First-principles data

5-atom Sb cluster on the unpassivated (001) surface of β-Mo2N-type tetragonal W2N, lowest form found, unreacted with the surface
functional: DFT (PBEsol)
remark: the same calculation in r2SCAN+rVV10 missed its lab check; the surface is metastable, as it has a lower form
Eb/n relative to isolated adatoms (positive = attractive): -0.59 eV
E_(N−1) + E1 − EN (adsorbed clusters and isolated adatom): -0.33 eV
Eb = (E_slab + n E_atom − E_cluster/slab)/n: 4.66 eV
fragmentation energy, N → 3 + 2 atoms, both fragments adsorbed: 1.83 eV

amorphous ternary oxide containing indium and gallium in a mole ratio of 2 to 1, In atom (bonded to 6 O; 2.48 Å from the defect) at interstitial H (charge -1; as H on metal; nearest metals In at 1.8 Å, In at 2.2 Å, In at 2.5 Å, In at 3.0 Å and In at 3.2 Å)
functional: HSE06 on r2SCAN geometries
remark: such values missed their lab check, which had only other elements; a learned potential made the glass; usually not the lowest form at this charge; includes a lasting rearrangement of the glass; the sign means little, as η is near 1
¹¹⁵In NMR quadrupolar coupling parameter C_Q: -319 MHz

vacant O site near the amorphous HfO2/monolayer WSe2 interface, 2.0 Å into the amorphous HfO2 from interface 1, total charge 0, reaction: the O vacancy + H2 → 2 H on its cations
functional: HSE06+D3(BJ)
remark: one path at one site in one model; the start was held apart, and is no minimum; the H2 is bound to the site; a doubtful saddle; no saddle lies above both ends; not checked against measurements
ΔE‡ (forward): 0.00 eV

adsorbed CHC(C)O on Rh(211)
functional: rev-vdW-DF2
remark: this method missed its lab check
formation energy (gas-phase references: CH4, H2O, H2): 3.45 eV

a-In–Ga–Zn–O with cation ratio In:Ga:Zn = 2:1:1, O atom (bonded to 3 In and 1 Zn; 3.12 Å from the defect) at an O vacancy holding one H (charge +1; as H on metal; the missing O was bonded to 3 In and 1 Zn; nearest metals Zn at 1.9 Å, In at 2.1 Å, In at 2.5 Å, In at 2.6 Å and Zn at 3.5 Å)
functional: DFT (r2SCAN)
remark: such values missed their lab check; a learned potential made the glass
¹⁷O quadrupolar coupling constant C_Q: 1.66 MHz
electric field gradient asymmetry parameter: 0.83

(101) surface of α-cristobalite SiO2 with a single-silanol density of 4.9 nm⁻², Zr atom (in C6H18N3Zr; bonded to 3 N, and to 2 O of the surface) of the adsorbed product of the step O-H* + Zr(NMe2)4 → O-Zr(NMe2)3* + HNMe2, coverage 0.61 per nm²
functional: PBEsol ΔSCF on r2SCAN+rVV10 geometries
remark: its lab check passed, but had no case like this; its calibration, in a metal, may not carry over; the product may have lower forms; less sure for a transition metal in a compound
Zr 3d5/2 core-electron binding energy (CEBE) from the adsorbate-free substrate's vacuum level on a scale anchored to one measured line: 185.85 eV

4-layer WS2 with AbA BcB CbC BaB stacking, sites lettered from the bottom, anions in capitals
functional: r2SCAN+rVV10
in-plane lattice constant held at the single-layer value: 3.173 Å

cubic silicon (space group Fd-3m), bismuth replacing silicon at the intrinsic stacking fault on the (111) plane, charge +1, relative to its site in the bulk
functional: r2SCAN (VASP)
remark: not checked against measurements
relative energy of the site with local hexagonal stacking at a distance of 0.4 Å from the middle of the fault: -0.069 eV
relative energy of the site with local hexagonal stacking at a distance of 2.8 Å from the middle of the fault: -0.061 eV
E_seg (cubic stacking, 3.6 Å from the fault midplane): -0.005 eV
E_seg (cubic stacking, 5.9 Å from the fault midplane): 0.004 eV
E_seg (cubic stacking, 9.8 Å from the fault midplane): 0.000 eV

amorphous InGaZnO4 of low density (4.75 g/cm³), In atom (neighbours O at 2.00, 2.06, 2.09 and 2.13 Å; nearest metal In at 3.26 Å; 2.4 Å from the defect) at an O vacancy (charge +2; the missing O was bonded to 3 In and 1 Ga; nearest metals In at 2.4 Å, In at 2.6 Å, Ga at 2.7 Å, In at 3.0 Å and Zn at 3.6 Å)
functional: HSE06 ΔSCF on r2SCAN geometries
remark: not checked against measurements; a learned potential made the glass; the structure isn't a minimum in HSE06; includes a lasting rearrangement of the glass; without the cell's charged background, about 0.2 eV higher per unit of positive charge
XPS chemical shift ΔEb of the In 3d level relative to its mean in the defect-free film: 0.64 eV

free pair of neutral carbon and barium atoms, lowest electronic state found, classical scattering by the repulsive part of the potential, by centre-of-mass energy
functional: scalar-relativistic LDA
remark: not checked against measurements
σMT(E = 100 eV): 2.97 Å²
σMT(E = 300 eV): 1.71 Å²
σMT(E = 1000 eV): 0.802 Å²
σMT(E = 3000 eV): 0.351 Å²

Si46N32C26H28 model of a-SiCN:H at 21 at% H, reaction Si-C + HF → Si-F + H-C of one molecule with one Si-C bond, at one 1.91 Å bond picked as typical, with the attacked Si bonded to 2 N and 2 C, and the leaving C to 4 Si at angles of 98°, 118° and 137° to the bond
functional: r2SCAN+rVV10
remark: the glass is a bond-switching model; other bonds change too; this glass's gap and easiest reactions may be those of defects
zero-point energy correction to the reaction energy (relative to the free gas and the empty glass): 0.13 eV

free pair of neutral yttrium and palladium atoms, lowest electronic state found, relative to the separate atoms
functional: scalar-relativistic LDA
remark: not checked against measurements
interaction energy at a separation of 0.3 Å: 10637.1 eV
interaction energy at a separation of 0.35 Å: 7246.4 eV
interaction energy at a separation of 0.4 Å: 5117.5 eV
interaction energy at a separation of 0.45 Å: 3593.2 eV
interaction energy at a separation of 0.5 Å: 2597.1 eV
interaction energy at a separation of 0.6 Å: 1469.4 eV

O-site N dopant in amorphous InGaZnO (In/Ga/Zn = 2/1/3), at an O site originally bonded to Ga at 1.87 Å, Zn at 1.97 Å, Zn at 2.02 Å, Zn at 2.20 Å
functional: HISS
remark: a learned potential made the glass; not checked against measurements, and a related check on crystals missed; one site in one model
(+1/−1) defect level below the bottom of the conduction band: 1.19 eV
(+1/−1) defect level above the top of the valence band: 1.96 eV

amorphous Ga-Zn oxide (Ga:Zn = 1:1), Ga atom (neighbours O at 1.81, 1.85, 1.91 and 1.94 Å; nearest metal Ga at 2.87 Å; 3.19 Å from the defect) at interstitial H (charge 0; as H on metal; nearest metals Zn at 1.8 Å, Zn at 1.9 Å, Ga at 2.5 Å, Ga at 3.2 Å and Zn at 3.5 Å)
functional: HSE06 on r2SCAN geometries
remark: a learned potential made the glass; the structure isn't a minimum in HSE06; this form is never the stable one in HSE06
integrated s spin density within the atom's PAW sphere: -0.001 electrons
p component of the local spin magnetization in the PAW sphere: -0.002 electrons
spin-up minus spin-down d occupation in the atom's PAW sphere: 0.000 electrons

vacant O site near the junction of HfO2 with the (001) surface of Si, 0.3 Å into the amorphous HfO2 from interface 1, the upper (001) face of Si against HfO2, total charge +1, reaction: H in the O vacancy → the vacancy + H on a nearby anion
functional: r2SCAN + harmonic transition-state theory
remark: one path at one site in one model; only H's modes are counted; no tunnelling; not checked against measurements
ratio of forward rate constants for H and D, kf(H)/kf(D), at 125 °C: 2.3
ratio of forward rate constants for H and D, kf(H)/kf(D), at 400 °C: 1.8
factor by which the reverse reaction is faster with hydrogen than with deuterium at 125 °C: 5.2
factor by which the reverse reaction is faster with hydrogen than with deuterium at 400 °C: 2.8

H2O* + I* → HI* + OH* step on the (110) surface of Mo
functional: RPBE//rev-vdW-DF2
remark: not checked against measurements
reaction energy at infinite separation of the adsorbed species: 1.20 eV